DD-r2SCANH run on orthorhombic perovskite BiInO3 (space group Pna21), under biaxial strain of +2.4% in the (001) plane finished: calculated direct gap E_g,dir = 4.654 eV
PBEsol run on MgNaO4Sb (space group I-4), under an applied pressure of 20 GPa finished: calculated direct gap E_g,dir = 1.725 eV